{"compound": "Nb2FeB2", "space_group": "P4/mbm", "method": "r2SCAN", "max. atomic moment [μ_B]": 2.34, "μ_0M_s [T]": 0.00, "spin polarization ratio at the Fermi energy (absolute value) [%]": 0.00, "FM stabilisation energy against the most favourable competing order [meV per magnetic atom]": -50}
{"compound": "hexagonal Y2O2S", "space_group": "P-3m1", "method": "the study of doping limits (r²SCAN, against HSE06's band edges)", "n-type doping limit (E_CBM − E_F) [eV]": -0.65, "lowest Fermi level attainable by p-type doping, referenced to the VBM [eV]": 0.28, "lower of the n-type and p-type doping limits [eV]": -0.65}
{"compound": "pyrochlore indium digermanate", "method": "r²SCAN+rVV10", "mass per unit volume [g/cm3]": 7.03, "energy relative to competing phases [meV per atom]": -14, "E_coh [eV atom⁻¹]": 4.92}
{"compound": "La3SnO6", "space_group": "R-3", "system": "substitutional aluminum impurity at the tin site", "method": "the study of a defect (r²SCAN, against HSE06's band edges)", "defect formation energy E_f (E_F at midgap, most favorable chemical potentials) [eV]": 0.42}
{"compound": "BiCd2AlO6(102) slab", "space_group": "P21/c", "method": "r²SCAN+rVV10", "ionization potential (IP) [eV]": 7.49}
{"compound": "pyrochlore bismuth tin oxide", "method": "a search for surface states (r²SCAN)", "remark": "the crystal distorts in a learned potential", "calculated energy depth to which empty surface states extend into the bandgap [eV]": 0.19, "calculated in-gap extent of occupied surface states above the bulk VBM [eV]": 0.59, "calculated energy range of the band gap covered by surface states [eV]": 0.78}
{"compound": "Ru2Ir3", "space_group": "C2/c", "method": "r2SCAN", "magnetization M [μB/atom]": 0.00}
{"compound": "NiSO4 (nickel sulphate)", "space_group": "Cmcm", "method": "r²SCAN+U", "μ_0M_s [T]": 0.00, "FM stabilisation energy against the most favourable competing order [meV per magnetic atom]": -10}